DFT results

According to r2SCAN+rVV10, the etch step (*O)SiF3 + HBr(g) → *OH + SiBrF3(g) (HBr breaking the last Si-O back bond; once the site has reacted with 2 HF) on amorphous SiO2 surface with a coverage of 4.1 OH/nm² (at the Si that starts bonded to F at 1.56, F at 1.57, F at 1.57 and O at 1.60 Å, whose 1.60 Å bond breaks, 1.45 nm² cell) (remark: not checked against measurements; one patch of a glass that a learned potential made; one site of one small amorphous model; the surface is metastable, as it has a lower form) has an adsorption energy before reaction (negative if bound) of -0.39 eV, a reaction energy (from the separated reactants to the separated products) of 0.61 eV, a reaction energy (from the separated reactants to the separated products, at the best site found) of 0.44 eV and a reaction energy (from the separated reactants to the adsorbed products, before desorption) of 0.18 eV. According to HSE06-D3(BJ)//r2SCAN+rVV10, the etch step (*Ge)(*Si)(*SiH)SiF + HF(g) → (*Ge)(*SiH)SiF2 + *SiH (HF breaking the Si-Si back bond; Ge in place of one of the site's Si neighbours) on Si(100)(2×1)-H, one H atop each dimer atom (1.18 nm² cell) (remark: not checked against measurements) has an adsorption energy before reaction (negative if bound) of -0.32 eV and a reaction energy (from the separated reactants to the product) of -0.67 eV.